Computed values

Task: estimate the DFT (PBE) result for the N(O) defect (next to 3 Si) in ordered Sn0.25Si0.75O2 in C2/m, no. 12 (doped with 4.17% nitrogen).
Answer: total spin moment ms of the cell 1 μB and largest single-site spin moment (m_max) 0.574 μB

Task: estimate the RPBE result for the (100) surface of Sr2HfTiO6 in I4/m (11.2 Å film).
Answer: conduction band minimum below the vacuum level 2.95 eV